neutral Kr atom interacting with a neutral Cs atom in vacuum, lowest electronic state found, head-on collision, by centre-of-mass energy by scalar-relativistic CCSD(T) (remark: not checked against measurements) → distance of closest approach (at 1000 eV) 0.699 Å, distance of closest approach (at 3000 eV) 0.4897 Å
RuAl (Pm-3m), free-standing 1.04 nm thick (100) film, 7 atomic layers, both faces Al-terminated, with 5.6 O atoms/nm² adsorbed in an ordered layer on the top face by PBEsol on rescaled r2SCAN geometries → density of states at the Fermi level (per atom of the conductor) 0.522 states/(eV atom)
wurtzite AlN with Mg on 16.7% of the cation sites and Zr on 16.7% of the cation sites, (0001) film at -3% biaxial strain, one quasi-random Al32Mg8Zr8N48 cell, single domain by r²SCAN (remark: not checked against measurements) → piezoelectric constant e33 1.51 C/m², piezoelectric constant e31 -0.76 C/m², piezoelectric constant e15 -0.55 C/m², piezoelectric constant e31,f of a clamped film -1.35 C/m²
Si(111), with one H on each top Si atom, band of the Si-Si stretch of Si bonded to three C and Si (mixed with the motion of the slab's own bonds; one mode per cell) at the reacting site after the step Si-H* + SiMe3(NMe2) → Si-SiMe3* + HNMe2, 1.2 nm² cell by GGA-PBEsol (remark: not checked against measurements; the product may have lower forms; less sure, as it couples to atoms that were held; rough, from few k-points) → infrared intensity (per cell, summed over both in-plane directions) 0.0 km/mol
perovskite SrTiO3:Ba (1 Ba_Sr per 4 f.u.), (111) film clamped to the lattice of SrRuO3, space group Pm, pseudocubic axes a ≤ b ≤ c by GGA-PBEsol (remark: not checked against measurements; functionals disagree on how polar it is; for one orientation of the dopants; omits the quantum motion that keeps real SrTiO3 non-polar; includes local shifts around the defects) → mean polar displacement of Ti along a 0.053 Å, mean polar displacement of Ti along b 0.062 Å, mean polar displacement of Ti along c 0.062 Å
an antiparallel bilayer of SnSe2 sliding from AbC AcB to AbC BaC stacking, under a vertical pressure of 4 GPa, sites lettered from the bottom, anions in capitals by r2SCAN+rVV10 (remark: not checked against measurements) → lattice constant (fixed at the lone layer's) 3.816 Å, change in the electrostatic potential step (vacuum above minus below) -100.5 mV, switchable 2D polarization (half the magnitude of the change in the vertical dipole per area) 0.445 pC/m, sliding barrier 61.06 meV per unit cell, sliding barrier per area 4.843 meV/Å², peak interlayer shear stress 1089 MPa
amorphous In-Ga-Zn oxide (In:Ga:Zn = 5:1:6), O atom (bonded to 1 Ga and 2 Zn; 3.29 Å from the defect) at interstitial H (charge +1; as a hydroxyl; nearest metals Zn at 2.4 Å, Zn at 2.5 Å, In at 2.5 Å, Zn at 2.5 Å and Ga at 2.6 Å) by LAK on r2SCAN geometries (remark: such values missed their lab check; a learned potential made the glass) → quadrupole coupling C_Q of ¹⁷O 3.40 MHz
aqueous conversion of [Al(C2HO4)(H2O)4]²⁺ (octahedral, singlet, ligand bound by 2 carboxyl O, protonated at carboxyl O) to [Al(C2HO4)(H2O)5]²⁺ (octahedral, singlet, ligand bound by 1 carboxyl O, protonated at carboxyl O), balanced by liquid water; ligand, in any protonation state: oxalate by ωB97M-V/SMD//B3LYP-D4 with no outer waters (remark: not checked against measurements) → standard Gibbs energy change at 25 °C -0.6 kJ/mol
unsupported 8-cation-layer HfO2 (011) slab cleaved from the monoclinic P21/c phase, with 1 × (3 O replaced by 2 N) on each face per 37 Å² cell by r2SCAN+rVV10 (remark: not checked against measurements) → mean bond length of N bound to 3 cations (at the surface) 2.13 Å, mean Bader charge of N bound to 3 cations (at the surface) -1.72 e, mean bond length of O bound to 3 cations (at the surface) 2.12 Å, mean Bader charge of O bound to 3 cations (at the surface) -1.33 e
gaseous TaH2F3, name: trifluorodihydridotantalum by binary-encounter-Bethe (BEB) theory on Hartree-Fock orbitals with an ωB97M-V threshold (remark: not checked against measurements; Hartree-Fock's electronic state may differ from DFT's) → electron-impact ionization rate coefficient (Maxwellian electrons, kT = 2 eV) 4.4e-17 m³/s, electron-impact ionization rate coefficient (Maxwellian electrons, kT = 3 eV) 5.3e-16 m³/s, electron-impact ionization rate coefficient (Maxwellian electrons, kT = 5 eV) 4.8e-15 m³/s, electron-impact ionization rate coefficient (Maxwellian electrons, kT = 10 eV) 3.4e-14 m³/s
Cu2O(100) surface bearing 5.6 bridging OH groups per nm², representing the native oxide of copper, trichloro(cyclopentadienyl)hafnium adsorbed, 1.43 nm² cell by transition-state theory on rev-vdW-DF2//r2SCAN+rVV10 (remark: not checked against measurements; includes a rearrangement of the surface) → Arrhenius activation energy of molecular desorption (250 °C) 0.95 eV, log10 of the rate constant of molecular desorption in s⁻¹ (150 °C) 7.0, log10 of the rate constant of molecular desorption in s⁻¹ (250 °C) 9.2, log10 of the rate constant of molecular desorption in s⁻¹ (350 °C) 10.7, log10 of the rate constant of molecular desorption in s⁻¹ (450 °C) 11.7
neutral Al atom interacting with a neutral P atom in vacuum, lowest electronic state found, relative to the separate atoms by scalar-relativistic PBE0 (remark: not checked against measurements) → interaction energy (0.4 Å apart) 951.2 eV, interaction energy (0.45 Å apart) 735.7 eV, interaction energy (0.5 Å apart) 548.8 eV, interaction energy (0.6 Å apart) 308.5 eV, interaction energy (0.7 Å apart) 183.4 eV, interaction energy (0.8 Å apart) 115.3 eV
polar orthorhombic (Pca21) HfO2 with Ca on 6.25% of the cation sites and compensating vacancies on 3.12% of the O sites, (111) film at +2% biaxial strain, one quasi-random Hf30Ca2O62 cell, single domain, axis 1 the long one and 3 along the polarization as counted from fluorite by r2SCAN+rVV10 (remark: not checked against measurements) → piezoelectric constant e33 -1.05 C/m², piezoelectric constant e31 -1.66 C/m², piezoelectric constant e32 -1.65 C/m², piezoelectric constant e15 -0.19 C/m², piezoelectric constant e24 0.64 C/m²
dissociative electron capture by gaseous MoF4Cl2 to give MoF4Cl + Cl⁻ by CCSD(T)//ωB97X-D3(BJ) (remark: not checked against measurements; some of this molecule's thresholds have a large triples correction) → thermochemical threshold energy at 0 K -1.75 eV
OH-containing amorphous SiO2 (OH/Si molar ratio 1/6, cell composition Si36O75H6), reaction Si-OH + HF → Si-F + H2O of one molecule with one Si-OH bond, at one 1.62 Å bond picked for a low transition state, with the attacked Si bonded to 4 O, and the leaving O to 1 H and 1 Si at an angle of 122° to the bond by PBE0-D3(BJ) on r2SCAN+rVV10 geometries (remark: the same calculation in r2SCAN+rVV10 missed its lab check on reaction energies; the glass is a bond-switching model; counted from a lower form of the glass) → reaction energy (from the free gas and the empty glass, with the by-product removed to the gas, negative if favourable) -0.24 eV
gas-phase reaction Se(tBu)2 → SeH(tBu) + Me2C=CH2 by PBE0-D3(BJ) (remark: not checked against measurements) → reaction enthalpy at 298 K 74.4 kJ/mol, reaction entropy at 298 K and 1 bar 191 J/(mol K)
HfCl4 on H-covered Ru(0001) (θ_H = 1 ML, fcc hollows), coverage 0.99 per nm², intact by r2SCAN+rVV10 → deformation energy of the surface 0.00 eV, deformation energy of the adsorbate 0.00 eV, interaction energy of the deformed adsorbate and surface -0.50 eV, nonlocal dispersion term of the adsorption energy -0.40 eV, zero-point energy change on adsorption 0.01 eV, highest harmonic wavenumber of the adsorbate 399 cm-1
β-Ga2O3 (C2/m) with S on 2.78% of the O sites (1.6×10²¹ cm⁻³), periodic array of neutral dopants, site beside 3 Ga (1 of them tetrahedral), at the undoped r2SCAN lattice, no spin-orbit coupling by TASK on r2SCAN geometries (remark: not checked against measurements) → band velocity relative to the undoped band's (corrected for the array's band folding, conduction band, at the level that one electron per dopant would reach) 1, spectral weight kept by the unfolded band (conduction band, at the level that one electron per dopant would reach) 96 %, share of the band on S (conduction band, at the level that one electron per dopant would reach) 1.6 %, share of the band on the replaced atom before doping (conduction band, at the level that one electron per dopant would reach) 1.4 %
B1 Ni2 (I4/mcm) by r2SCAN+rVV10//rev-vdW-DF2 (remark: not checked against measurements) → harmonic free energy of formation at 200 °C -0.315 eV/atom, harmonic free energy of formation at 300 °C -0.318 eV/atom, harmonic free energy of formation at 400 °C -0.321 eV/atom
wurtzite Al0.67Sc0.33N with La on 12.5% of the cation sites, stress-free, one quasi-random Al26Sc16La6N48 cell by LDA → static permittivity perpendicular to c (at fixed strain) 12.54, static permittivity along c (at fixed strain) 16.67
a-HfO2/ML-MoS2, O dangling bond (backed by one Hf) (charge +1; 2.4 Å into the amorphous HfO2 from the interface; nearest its centre are O at 0.0 Å, O at 1.4 Å and Hf at 2.0 Å) in a stack by PBEsol on HSE06+D3(BJ) geometries (remark: atoms' shifts narrowly missed their lab check; one small model of the interface; atoms move off their sites) → initial-state O 1s binding-energy shift caused by the defect (one atom 0.0 Å from the defect's centre) 1.97 eV, initial-state O 1s binding-energy shift caused by the defect (one atom 1.4 Å from the defect's centre) 2.80 eV, initial-state Hf 4f binding-energy shift caused by the defect (one atom 2.0 Å from the defect's centre) 0.24 eV, initial-state O 1s binding-energy shift caused by the defect (one atom 2.6 Å from the defect's centre, the lower in value of 2 sorts there) -0.14 eV, initial-state O 1s binding-energy shift caused by the defect (one atom 2.6 Å from the defect's centre, the higher in value of 2 sorts there) 0.25 eV, initial-state O 1s binding-energy shift caused by the defect (one atom 2.7 Å from the defect's centre) 0.30 eV
amorphous Si4O5N2 network, one CO2 molecule by PBE0-D3(BJ) on r2SCAN+rVV10 geometries (remark: not checked against measurements; a learned potential made the glass; for the intact gas, which may also react with the glass) → solution energy at the lowest site (from the free gas, negative if bound, median over 5 cells) -0.34 eV
Al1 Os1 (Pm-3m), B bound to the Os vacancy, B next to 7 Os and 1 Al, one Al atom moved from its own site to a site of Os, including the vacancy's formation, B taken from α-rhombohedral B, removed Os referred to the pure element by RPBE on rescaled r2SCAN geometries (remark: not checked against measurements) → solution energy (without zero-point energy) 1.76 eV
gaseous MoF4(NH2)⁻, triplet, anion of: amidotetrafluoromolybdenum by ωB97M-V//ωB97X-D3(BJ) (remark: the singlet is spin-contaminated, so the true gap is probably about twice this) → electronic energy of the singlet relative to the triplet 0.31 eV
amorphous form of InGaZnO4, O atom (bonded to 2 Ga and 1 Zn; 2.77 Å from the defect) at an O vacancy holding one H (charge -1; as H on metal; the missing O was bonded to 1 Ga and 2 Zn; nearest metals Zn at 1.9 Å, Ga at 2.0 Å, Zn at 2.1 Å, Ga at 2.6 Å and Zn at 2.9 Å) by HSE06 on r2SCAN geometries (remark: such values missed their lab check; a learned potential made the glass; metals trap two of the electrons, and in HSE06 such forms are almost never as stable as charge +1; includes a lasting rearrangement of the glass) → quadrupole coupling C_Q of ¹⁷O 5.36 MHz
O-transfer step from adsorbed MoO2I to the Mo(321) surface, MoO2I* → MoOI* + O* by harmonic transition-state theory on optB88-vdW//rev-vdW-DF2 (remark: the same calculation in rev-vdW-DF2 missed its lab check on barriers) → log10 of the forward rate constant in s⁻¹ (200 °C) 11.3, log10 of the forward rate constant in s⁻¹ (300 °C) 11.6, log10 of the forward rate constant in s⁻¹ (400 °C) 11.8, log10 of the backward rate constant in s⁻¹ (300 °C, per site at unit coverages) 4.6
amorphous SiO2 with a free OH density of 1.4 nm⁻², etch step (*O)3Si(OH) + HF(g) → (*O)3SiF + H2O(g) (HF replacing OH), at the Si that starts bonded to O at 1.62, O at 1.64, O at 1.64 and O at 1.66 Å, whose 1.62 Å bond breaks, 1.45 nm² cell by r2SCAN+rVV10 (remark: not checked against measurements; one patch of a glass that a learned potential made; one site of one small amorphous model; the surface is metastable, as it has a lower form) → adsorption energy before reaction (negative if bound) -0.46 eV
zinc blende GaN co-doped with 4.17% Ca and 2.08% Nb on the cation sites, stress-free, one quasi-random Ga45Ca2NbN48 cell by r2SCAN+rVV10 (remark: not checked against measurements) → energy relative to the wurtzite phase 31.1 meV per formula unit
amorphous In-Ga-Zn oxide (In:Ga:Zn = 1:1:4), O atom (neighbours Ga at 1.81 Å (which has 3 O), Zn at 1.99 Å (5 O), In at 2.12 Å (5 O); 2.75 Å from the defect) at an O vacancy holding two H (charge 0; as two H on metals; the missing O was bonded to 1 Ga and 2 Zn; nearest metals Zn at 1.8 Å, Zn at 1.9 Å, Ga at 2.4 Å, Zn at 3.3 Å and Ga at 3.3 Å) by LAK ΔSCF on r2SCAN geometries (remark: not checked against measurements; a learned potential made the glass) → core-level O 1s binding-energy shift (relative to its element's mean in the defect-free film) -0.41 eV
gas-phase formation of MoO2(SiH3)I and HI from MoO2I2 and SiH4 by silylation by transition-state theory with Eckart tunneling on PBE0-D3(BJ)//ωB97X-D3(BJ) (remark: not checked against measurements) → log10 of the rate constant in cm³ molecule⁻¹ s⁻¹ (100 °C, high-pressure limit) -32.9, log10 of the rate constant in cm³ molecule⁻¹ s⁻¹ (200 °C, high-pressure limit) -28.6, log10 of the rate constant in cm³ molecule⁻¹ s⁻¹ (300 °C, high-pressure limit) -25.7, log10 of the rate constant in cm³ molecule⁻¹ s⁻¹ (400 °C, high-pressure limit) -23.7
hydrogen interstitial (H_i) in a-In-Al-Zn-O with In:Al:Zn = 3:1:2, charge -1, as a hydroxyl whose O is bonded to Zn at 2.12 Å, In at 2.25 Å, Zn at 2.27 Å, with the next O 2.39 Å from H by r²SCAN (remark: a learned potential made the glass; this method's wavenumbers just missed their lab check) → harmonic O-H stretch wavenumber 3721 cm-1, O-H bond length 0.968 Å, Bader charge of H 0.57 e
gas-phase reaction Ga(CH2Ph)Cl2 → GaCl2 + CH2Ph by r2SCAN-D4//PBE0-D3(BJ) (remark: not checked against measurements) → bond dissociation enthalpy at 298 K 232.0 kJ/mol